Simulation summary

- ordered Na<sub>2</sub>AgI<sub>2.5</sub>Cl<sub>0.5</sub> [C2/m]: GGA-PBEsol average volume per atom 29.5 Å3/atom
- LiInF3 [P-1]: GGA-PBEsol E<sub>form</sub> -2.49 eV/atom
- Ca2Zn3Al [P63/mmc]: PET-MAD-S 1.6 (machine-learned potential) isotropic shear modulus μ (Hill approximation) 37.68 GPa, Young's modulus (Voigt–Reuss–Hill average) 90.83 GPa, elastic stiffness constant C<sub>11</sub> 96.31 GPa, elastic stiffness constant C<sub>12</sub> 29.14 GPa, elastic stiffness constant C<sub>13</sub> 22.33 GPa, elastic stiffness constant C<sub>33</sub> 123.5 GPa
- MgGa [Cmcm], In substituting for Mg, 1 in 12: SCAN electronic density of states near the Fermi level (within about 0.4 eV) 0.274 states/eV per atom
- CoSi<sub>4</sub> [P3<sub>1</sub>21], Fe substituting for Co (FeCo), 1/6 substitution: N12 electronic density of states near the Fermi level (within about 0.4 eV) 0.257 states/eV per atom
- fcc Fe [Fm-3m]: HSE electronic density of states near the Fermi level (within about 0.4 eV) 0.557 states/eV per atom, spin polarization near the Fermi level -61.08 %, largest local spin magnetic moment μ<sub>spin</sub> 3.091 μB; vs lab value: ordered moment 0.7 μB (γ, for Fe, neutron diffraction)
- ordered Hf<sub>0.5</sub>Ti<sub>0.5</sub>GeO<sub>4</sub> [Cm], neutral missing Ge atom (VGe) (site 1 of 2), 36-atom simulation cell: HSE calculated largest gap near E<sub>F</sub> 2.274 eV, calculated ε(lowest unoccupied) − ε(highest occupied) 2.274 eV, total magnetic moment per cell 4 μB, largest local spin magnetic moment μ<sub>spin</sub> 1.497 μB
- BaGa<sub>4</sub>O<sub>7</sub> [Pmn2<sub>1</sub>]: TM calculated largest gap near E<sub>F</sub> 2.986 eV, calculated ε(lowest unoccupied) − ε(highest occupied) 2.986 eV
- Sr<sub>8</sub>BiSb<sub>5</sub> [I-4], neutral missing Sb atom (VSb) (site 2 of 2), 28-atom simulation cell: GGA-PBEsol electronic density of states near the Fermi level (within about 0.4 eV) 0.436 states/eV per atom
- VSb<sub>3</sub>Rh<sub>12</sub> [Im-3m]: PET-OMAD-S (machine-learned potential) bulk elastic modulus 221 GPa
- ordered WGe<sub>0.75</sub>Si<sub>1.25</sub> [Amm2]: LDA electronic density of states near the Fermi level (within about 0.4 eV) 0.178 states/eV per atom
- vanadium dioxide(R), (1 0 0) face, 9.1 Å thick: r²SCAN mean NN distance 1.837 Å, film thickness (nucleus to nucleus) 8.761 Å, minimum interatomic distance 1.744 Å